Calculated properties

crystal	space group	case	theory	remark	result	measured
Ga₇AsSb₆	R3m	-	r2SCAN+rVV10	doubtful: it includes the strain energy of another functional's geometry	ΔEf -0.22 eV atom⁻¹	-
B3 ZnO(110)	-	4.8 Å thick film	GGA-PBEsol	-	E_vac − E_VBM 5.89 eV	ZnO (P63mc): ionisation energy 7.82 eV (photothreshold)
A15 Mo₃Si	-	neutral vacancy on the Si sublattice, 32-atom supercell	r²SCAN	-	average DOS within approximately ±0.4 eV of the Fermi level 0.458 states/eV per atom	-
δ-WN(112̄0)	P6̄m2	8.5 Å thick film	GGA-PBEsol	-	surface formation energy 2.05 J m-2	-
Ge3Si11	Imm2	-	GFN1-xTB (tight binding)	-	polycrystalline shear modulus in the Voigt-Reuss-Hill approximation 43.40 GPa; Young's modulus (Voigt–Reuss–Hill average) 110.6 GPa; ν_VRH 0.274; Vickers hardness (empirical model) 6.553 GPa	-
LaCsNF	R3m	-	PET-MAD-S 1.6+D3(BJ) (machine-learned potential)	-	elastic stiffness coefficient c44 18.45 GPa	-
tetragonal GaAgS₂(110)	-	10.0 Å thick film	HSE06@PBE	-	EA 3.97 eV	-
HfSeTe	P3m1	two-dimensional crystal, thickness of 2 layers	GGA-PBE	-	density of states at the Fermi energy 0.226 states/eV per atom	-
Al₃Cu₂Ir	Cmmm	-	GGA-PBEsol	-	a-axis lattice constant 4.205 Å; lattice constant b 12.55 Å; c-axis length 2.972 Å	-
Pd₄GeSi	C2/m	-	PET-OMAD-S (machine-learned potential)	doubtful	lowest zone-centre optic mode frequency (negative when imaginary) 92.78 1/cm	-
BiPd₄Ba₂As₃	I4mm	Cu on the Pd site, x_Cu = 12.5%	r²SCAN	-	average DOS within approximately ±0.4 eV of the Fermi level 0.341 states/eV per atom	-
antiperovskite Na₃OCl	-	-	HSE06@PBE	-	calculated largest eigenvalue gap in the neighborhood of the Fermi level 3.888 eV; calculated highest occupied to lowest unoccupied eigenvalue gap 3.888 eV	-
NiCoGeSi(010)	Pmn2₁	15.9 Å thick film	DFT-LDA	-	average DOS within approximately ±0.2 eV of the Fermi level 0.672 states/eV per atom	-
NbAsP	Cm	-	LAK	-	average DOS within approximately ±0.4 eV of the Fermi level 0.105 states/eV per atom	-
SnSiP2	-	sheet	GGA-PBEsol	doubtful	E_vac − E_VBM 5.50 eV	-
IrCo2Ni	P21/m	-	GGA-PBE	-	shortest interatomic distance 2.441 Å	-